Task: estimate the HSE06 hybrid DFT result for Ba<sub>2</sub>LaI<sub>7</sub> (R-3m).
Answer: calculated smallest direct gap 3.93 eV

Q: What does optB86b-vdW give for Li<sub>4</sub>PdBr<sub>2</sub> (R-3m)?
A: The net spin moment is 0.00 μB per atom.

Task: estimate the r2SCAN meta-GGA result for Co<sub>4</sub>NiRh (Amm2).
Answer: net spin moment 1.48 μB per atom

Task: estimate the r2SCAN+rVV10 result for RbRuCl<sub>6</sub> (R-3).
Answer: density ρ 3.25 g cm⁻³ and cohesive energy per atom 3.09 eV/atom